We ran r2SCAN+rVV10 on the (210) surface of pyrite-type MgTe2 [Pa-3] (ending in half a plane of Mg over Te, from the bulk band edges) and found that its ionization energy is 5.44 eV.
We ran hybrid DFT (HSE06) on the (10-11) surface of Sr7Hf(BO3)6 [R-3] (ending in O over B, from the bulk band edges) and found that its ionization energy is 7.33 eV.
When the (001) surface of CoSbS [Pbca] (ending in Sb over Co, from the bulk band edges) is calculated with DFT (r2SCAN), the ionization energy is 5.24 eV.
We ran DFT (r2SCAN) on tetragonal Cu₄TiSe₄(112) [I-42m, no. 121] (top layer Ti, then 4 Se, from the bulk band edges) and found that its ionization energy is 4.10 eV.
We ran r2SCAN+rVV10 on the (01-1) surface of Te2O3F2 [P-1] (ending in O over TeF, from the bulk band edges) and found that its ionization energy is 7.03 eV.
We ran DFT (r2SCAN) on the (010) surface of CaAgF3 [Pnma] (ending in F over Ca, from the bulk band edges) and found that its ionization energy is 5.78 eV.
We ran DFT (r2SCAN) on the (011) surface of Y2WO6 [P212121] (ending in half a plane of O over O, from the bulk band edges) and found that its ionization energy is 6.51 eV.
When monoclinic lanthanum oxysulfate(20-1) [C2/c, no. 15] (top layer 2 O, then O, from the bulk band edges) is calculated with DFT (r2SCAN), the ionization energy is 6.56 eV.
When rhombohedral In₃AlO₆(11-20) [R-3, no. 148] (top layer a half layer of O, then In and 2 O, from the bulk band edges) is calculated with DFT (r2SCAN), the ionization energy is 6.69 eV.
When monoclinic Ca₃Co₂O₆(001) [C2/c, no. 15] (top layer Ca, then O, from the bulk band edges) is calculated with r2SCAN+U, the ionization energy is 4.31 eV.
When monoclinic tin thiohypodiphosphate(010) [Pc, no. 7] (top layer a half layer of S, then a half layer of S and SnP, from the bulk band edges) is calculated with DFT (r2SCAN), the ionization energy is 6.13 eV.
We ran r2SCAN+rVV10 on rhombohedral Ca₄MgTe₅(10-110) [R-3m, no. 166] (top layer Ca₄MgTe₅, then Ca₄MgTe₅, from the bulk band edges) and found that its ionization energy is 4.72 eV.